Computed values

## Sr2MnPdSi (Cmcm)
DFT-PBE results
atomic volume: 25.0 Å^3/atom

## Pd6SnSb (Fm-3m)
DFT-r2SCAN results
atomic volume: 16.1 Å^3/atom

## barium ditelluride (I4/mcm)
r2SCAN+rVV10 results
atomic volume: 38.6 Å^3/atom

## AlBr₂Cl (P2₁/c)
r2SCAN+D4 results
atomic volume: 32.0 Å^3/atom